Computed values

Task: estimate the PET-OMat-S (machine-learned potential) result for GeSi2O6 (C2) (+1% biaxial strain in the (001) plane).
Answer: strain energy 0.766 meV atom⁻¹ and mean in-plane stress (negative in compression) 0.850 GPa

Task: estimate the r²SCAN+D3(BJ) result for trigonal Ga2AlBAs4 (P3m1) (uniaxial [1-100] strain of -4.5%, laterally clamped).
Answer: strain energy 21.10 meV atom⁻¹ and stress along the uniaxial loading direction (positive for tension) -7.658 GPa

Q: What does DFT (PBE) give for monoclinic Au2CuSn3 (C2/m) (under uniaxial strain of +1% in the [010] direction) (remark: doubtful)?
A: The strain energy is 0.074 meV atom⁻¹.

Task: estimate the PET-OMAD-S (machine-learned potential) result for trigonal TiWN (P3m1) (uniaxial [0001] strain of +3%, laterally clamped).
Answer: strain energy 12.05 meV atom⁻¹ and stress along the uniaxial loading direction (positive for tension) 10.62 GPa

Q: What does PET-OMat-S+D3(BJ) (machine-learned potential) give for monoclinic Y3Sc4N7 (C2/m) ((001)-plane biaxial strain: -3.6%, cell clamped out of plane)?
A: The strain energy is 51.33 meV atom⁻¹ and the mean in-plane stress (negative in compression) is -19.87 GPa.

Q: What does DFT (PBEsol) give for monoclinic ScNb3 (P2/m) (under uniaxial strain of -2% in the [100] direction) (remark: doubtful)?
A: The strain energy is 1.403 meV atom⁻¹.

Q: What does MACE-MPA-0 (machine-learned potential) give for wurtzite BP (under uniaxial strain of -1.5% in the [11-20] direction)?
A: The strain energy is 2.256 meV atom⁻¹ and the stress along the uniaxial loading direction (positive for tension) is -4.084 GPa.

Task: estimate the DFT (PBEsol) result for rhombohedral ordered In0.5Al1.5O3 (R3) ((0001)-plane biaxial strain: +2%, cell clamped out of plane).
Answer: strain energy 12.22 meV atom⁻¹ and mean in-plane stress (negative in compression) 10.39 GPa

Task: estimate the PET-OMat-S (machine-learned potential) result for trigonal Cu6In3Al2GaO12 (P-31m) (ε_biax = -1% in the (0001) plane).
Answer: strain energy 1.630 meV atom⁻¹ and mean in-plane stress (negative in compression) -2.164 GPa

Task: estimate the PET-OMat-S (machine-learned potential) result for CdZnSe2 (Cm) (-2.4% biaxial strain in the (001) plane).
Answer: strain energy 7.143 meV atom⁻¹ and mean in-plane stress (negative in compression) -1.823 GPa

Q: What does MACE-MPA-0 (machine-learned potential) give for orthorhombic CoAu2Ag (Pmm2) (ε_biax = +1.5% in the (001) plane)?
A: The strain energy is 3.341 meV atom⁻¹ and the mean in-plane stress (negative in compression) is 2.154 GPa.

Q: What does r2SCAN meta-GGA give for trigonal ordered Cd0.5Hg0.5Te (P3m1) (under uniaxial strain of -3% in the [11-20] direction)?
A: The strain energy is 4.130 meV atom⁻¹ and the stress along the uniaxial loading direction (positive for tension) is -1.220 GPa.

Q: What does PET-OMat-S (machine-learned potential) give for rhombohedral ordered Sn0.3Ge0.4Si0.3 (R3m) (shear strain of +3.6% between the [1-100] and [0001] directions)?
A: The strain energy is 3.288 meV atom⁻¹ and the τ_shear is 1.095 GPa.

Q: What does r2SCAN meta-GGA give for orthorhombic In3GaTe2Se2 (F222) (under uniaxial strain of -2% in the [001] direction)?
A: The strain energy is 1.441 meV atom⁻¹ and the stress along the uniaxial loading direction (positive for tension) is -0.745 GPa.

Q: What does DFT (PBEsol) give for vacancy-ordered double perovskite Rb2SnBr6 (Fm-3m) (ε_biax = -1.5% in the (110) plane)?
A: The strain energy is 1.335 meV atom⁻¹ and the mean in-plane stress (negative in compression) is -0.405 GPa.

Task: estimate the PET-OMat-S (machine-learned potential) result for InGaO3 (R32) (+2.4% biaxial strain in the (0001) plane).
Answer: strain energy 13.31 meV atom⁻¹ and mean in-plane stress (negative in compression) 7.657 GPa

Q: What does MACE-MPA-0 (machine-learned potential) give for spinel CdAl2O4 (under uniaxial strain of +0.8% in the [001] direction)?
A: The strain energy is 0.185 meV atom⁻¹ and the stress along the uniaxial loading direction (positive for tension) is 0.685 GPa.

Q: What does SevenNet-l3i5 (machine-learned potential) give for SnGeSi2O8 (Imm2) (+1% biaxial strain in the (001) plane)?
A: The strain energy is 1.787 meV atom⁻¹ and the mean in-plane stress (negative in compression) is 2.950 GPa.

Task: estimate the DFT-LDA result for trigonal ordered Ga0.75Al0.25As (P3m1) (under uniaxial strain of +1.2% in the [0001] direction).
Answer: strain energy 1.485 meV atom⁻¹ and stress along the uniaxial loading direction (positive for tension) 1.786 GPa

Task: estimate the PBE+D3(BJ) result for hexagonal WZrS4 (P-6m2) ((0001)-plane biaxial strain: +3%, cell clamped out of plane).
Answer: strain energy 25.26 meV atom⁻¹ and mean in-plane stress (negative in compression) 6.562 GPa

Q: What does PET-MAD-S 1.6 (machine-learned potential) give for Mo2Pt3Pd (Pmm2) (-1% biaxial strain in the (001) plane)?
A: The strain energy is 4.532 meV atom⁻¹ and the mean in-plane stress (negative in compression) is -4.870 GPa.

Task: estimate the r2SCAN meta-GGA result for chalcopyrite CdGeP2 (I-42d) (under uniaxial strain of +0.75% in the [100] direction).
Answer: strain energy 0.274 meV atom⁻¹ and stress along the uniaxial loading direction (positive for tension) 0.562 GPa

Q: What does DFT (PBE) give for orthorhombic CsRbSr2Cl6 (Amm2) (ε_biax = -1% in the (001) plane)?
A: The strain energy is 0.943 meV atom⁻¹ and the mean in-plane stress (negative in compression) is -0.283 GPa.

Q: What does MACE-MPA-0 (machine-learned potential) give for rock-salt TiN (Fm-3m) (ε_biax = +3% in the (110) plane)?
A: The strain energy is 25.34 meV atom⁻¹ and the mean in-plane stress (negative in compression) is 13.67 GPa.